Computed values

Within MACE-MPA-0 (machine-learned potential), Ti12Fe3Co (C2/m) is found to have a bulk modulus K of 146 GPa.
Within PET-OMAD-S (machine-learned potential), Sr2Ag3ZnAl4 (P-4m2) is found to have a bulk modulus K of 61 GPa.
Zr3RhPd2Al3 (P-62m) was studied in PBEsol, where its bulk modulus K equals 149 GPa.
Within PBEsol, CaZr2TeO8 (Cmmm) is found to have a bulk modulus K of 176 GPa.
Within SevenNet-0 (machine-learned potential), MgZn3S2Te2 (Pm) is found to have a bulk modulus K of 48 GPa.
BaPtTe (P63/mmc) was studied in SevenNet-l3i5 (machine-learned potential), where its bulk modulus K equals 60 GPa.
Within PET-MAD-S 1.6 (machine-learned potential), BaZn3Ga (I4mm) is found to have a bulk modulus K of 46 GPa.
Within PET-MAD-S 1.6 (machine-learned potential), BaMgAu2Ga (I-4m2) (remark: doubtful: it relaxed to a cell whose proportions differ from the given one's by over 8%) is found to have a bulk modulus K of 59 GPa.
Ba2Pd6CuP (R-3m) was studied in PBEsol, where its bulk modulus K equals 100 GPa.
InGeTe3 (R-3) was studied in MACE-MPA-0+D3(BJ) (machine-learned potential), where its bulk modulus K equals 29 GPa.
ZrRhAs (F-43m) was studied in PET-MAD-S 1.6 (machine-learned potential), where its bulk modulus K equals 147 GPa.
Within MACE-MPA-0 (machine-learned potential), lutetium tantalate (C2/m) is found to have a bulk modulus K of 152 GPa.
Al4SnGeTe2 (I-4) was studied in MACE-MPA-0 (machine-learned potential), where its bulk modulus K equals 48 GPa.
Within PBEsol, Cu21Si2Ge (Immm) is found to have a bulk modulus K of 167 GPa.
Au5Cu4Ga2 (C2/m) was studied in PBEsol, where its bulk modulus K equals 150 GPa.
Sb3As5Se12 (Pm) was studied in PET-OMat-S+D3(BJ) (machine-learned potential), where its bulk modulus K equals 27 GPa.
CsK2InBr4 (I4/mmm) was studied in PET-OMAD-S (machine-learned potential), where its bulk modulus K equals 15 GPa.
Within HSE06, Ti2Rh2AsP (P-4m2) is found to have a bulk modulus K of 188 GPa.
Cu2ZnIn2Se4S (Cm) was studied in MACE-MPA-0 (machine-learned potential), where its bulk modulus K equals 55 GPa.
Cd6Zn4Se2Te5S3 (Pm) was studied in MACE-MPA-0 (machine-learned potential), where its bulk modulus K equals 41 GPa.
CsRb3F8 (Immm) was studied in r²SCAN, where its bulk modulus K equals 23 GPa.
Within r²SCAN, Al4Si2SeS (I-4) is found to have a bulk modulus K of 69 GPa.
Within r²SCAN, La2Ru2Ga (C2/c) is found to have a bulk modulus K of 84 GPa.
Within PBEsol, Hf2CSe (R3m) is found to have a bulk modulus K of 175 GPa.